DFT results

crystal  space group  case  theory  result
ZnMnTe2  R3m  at 300 K  r2SCAN+rVV10  100 × F_cubic/F_harmonic at classical thermal displacements 23; % of heat-carrying phonon scattering from 4ph processes 28; coherence contribution to lattice thermal conductivity in percent 1
SrAg2SnSe2S2  C2  T = 300 K  r2SCAN+rVV10  100 × F_cubic/F_harmonic at classical thermal displacements 22; % of heat-carrying phonon scattering from 4ph processes 20; coherence contribution to lattice thermal conductivity in percent 35
Mg2FePtO6  R3  at 300 K  r2SCAN+U  100 × F_cubic/F_harmonic at classical thermal displacements 15; % of heat-carrying phonon scattering from 4ph processes 4; coherence contribution to lattice thermal conductivity in percent 3
farringtonite-type Co3(PO4)2  -  T = 600 K  r2SCAN+U  100 × F_cubic/F_harmonic at classical thermal displacements 19; % of heat-carrying phonon scattering from 4ph processes 20; coherence contribution to lattice thermal conductivity in percent 26
Y2GeO5  P21/c  T = 600 K  r²SCAN  100 × F_cubic/F_harmonic at classical thermal displacements 21; % of heat-carrying phonon scattering from 4ph processes 10; coherence contribution to lattice thermal conductivity in percent 29
yttrium copper tungsten oxide YCuW2O8  P2/c  T = 300 K  r²SCAN  100 × F_cubic/F_harmonic at classical thermal displacements 16; % of heat-carrying phonon scattering from 4ph processes 14; coherence contribution to lattice thermal conductivity in percent 29
strontium calcium sulfide SrCa5S6  C2/m  T = 600 K  r²SCAN  100 × F_cubic/F_harmonic at classical thermal displacements 24; % of heat-carrying phonon scattering from 4ph processes 16
rutile ZnF2  P42/mnm  at 300 K  r²SCAN  100 × F_cubic/F_harmonic at classical thermal displacements 21; % of heat-carrying phonon scattering from 4ph processes 12; coherence contribution to lattice thermal conductivity in percent 5
SrTi(PO4)2  C2/c  T = 300 K  r²SCAN  100 × F_cubic/F_harmonic at classical thermal displacements 14; % of heat-carrying phonon scattering from 4ph processes 9; coherence contribution to lattice thermal conductivity in percent 16
silver vanadium oxide AgV2O6  P-1  T = 300 K  r²SCAN  100 × F_cubic/F_harmonic at classical thermal displacements 16; % of heat-carrying phonon scattering from 4ph processes 7; coherence contribution to lattice thermal conductivity in percent 6
AgIn5Se4S4  P-42m  at 600 K  r2SCAN+rVV10  100 × F_cubic/F_harmonic at classical thermal displacements 28; % of heat-carrying phonon scattering from 4ph processes 38; coherence contribution to lattice thermal conductivity in percent 20
scandium indium iridium oxide Sc2InIrO8  Cmmm  T = 300 K  r²SCAN  100 × F_cubic/F_harmonic at classical thermal displacements 16; % of heat-carrying phonon scattering from 4ph processes 7; coherence contribution to lattice thermal conductivity in percent 3